First-principles data

1. WGe2 (tungsten digermanide) [Fmmm]: r2SCAN unit-cell edge length a 4.699 Å, b lattice parameter 4.700 Å, unit-cell parameter c 8.182 Å, calculated density 12.10 g/cc, mean nearest-neighbour (NN) spacing 2.670 Å, mean bond length at the Ge site for 10-fold coordination 2.723 Å [measured: WGe2 (MoSi2 type, I4/mmm): density 12.1 g/cm³ (X-ray density, Ge-rich limit of homogeneity range, X-ray powder diffraction)]
2. Na3ScF6 (sodium hexafluoroscandate) [P2_1/c], (001) surface, 16.2 Å slab: r2SCAN electron affinity (EA) 0.6 eV
3. AsOF [P2_1/c]: HSE06+D3 theoretical largest gap near EF 5.417 eV, theoretical energy separation between the highest filled and lowest empty states 5.417 eV
4. CsRbTlSb [Imm2]: HSEsol theoretical direct band gap 0.976 eV
5. YZrMo4 [F-43m], point defect Va(Mo)⁰, 24-atom simulation cell: rMS-RPBEl D(E) averaged from about 0.4 eV below to about 0.4 eV above EF 0.996 states/eV per atom
6. (001)-oriented SiGe surface [P4_122], 9.7 Å slab, dangling bonds saturated with H: r2SCAN ionization potential (IP) 5.1 eV
7. (100)-oriented Mg4Zr5 surface [I4/mmm], 18.8 Å slab: HSE06 theoretical energy band gap 0.0 eV
8. Ta4MoSSe9 [Cm], point defect As(Se) (site 9 of 9), 1 of 27 replaced: OFR2 (remark: doubtful: it includes the strain energy of another functional's geometry) substitution energy 1.5 eV